Q: What does TM give for TaSnS2Se2 (space group P-3m1)?
A: The density of states within about 0.4 eV of the Fermi energy is 0.297 states/eV per atom.

Q: What does vdW-DF2 give for Fe1 Hf2 Mn3 (space group P63/mmc, no. 194)?
A: The density of states within about 0.4 eV of the Fermi energy is 1.165 states/eV per atom, the spin polarization around the Fermi energy is 25.30 % and the largest on-site spin moment is 1.704 μ_B.

Task: estimate the HSEsol result for NbWS2Se2 (space group Cm).
Answer: density of states within about 0.4 eV of the Fermi energy 0.290 states/eV per atom

Task: estimate the AM05 result for Bi substituting for Zr (8-fold site) in Mn5Si3-type Zr5Si3 (space group P63/mcm) (10% Bi).
Answer: density of states within about 0.4 eV of the Fermi energy 0.666 states/eV per atom

Task: estimate the DFT-HSE06 result for IrGe2 (space group Fm-3m).
Answer: density of states within about 0.4 eV of the Fermi energy 0.365 states/eV per atom

Task: estimate the DFT (LDA) result for C1 S1 V2 (space group R-3m, no. 166).
Answer: density of states within about 0.4 eV of the Fermi energy 0.708 states/eV per atom

Task: estimate the vdW-DF-cx result for Al1 C2 Hf1 Ta2 (space group P63/mmc, no. 194).
Answer: density of states within about 0.4 eV of the Fermi energy 0.279 states/eV per atom

Q: What does DFT-PBEsol give for neutral V_Ca (13-fold site) in Ag1 Au1 Ca6 (space group I4/mmm, no. 139) (32-atom cell) (remark: doubtful: it relaxed to a cell whose proportions differ from the given one's by over 8%)?
A: The density of states within about 0.4 eV of the Fermi energy is 0.912 states/eV per atom.